| Formula | System | Method | Remark | q_Bader of the kicked Ge (before the kick) [e] | Mean Bader charge on the bonded Si neighbors before the kick [e] |
|---|---|---|---|---|---|
| Si0.5Ge0.5(100)-2×1 passivated with one hydrogen atom per dimer atom | recoil ejection of GeH from the surface, kick along the outward normal to the group GeH as a whole, which has 3 Ge-Si bonds to the surface and whose Ge lies 1.49 Å below the highest atom, 1.22 nm² cell at 0 K | r²SCAN | Bader's method divides the host's own bonds unreliably | 0.02 | 0.44 |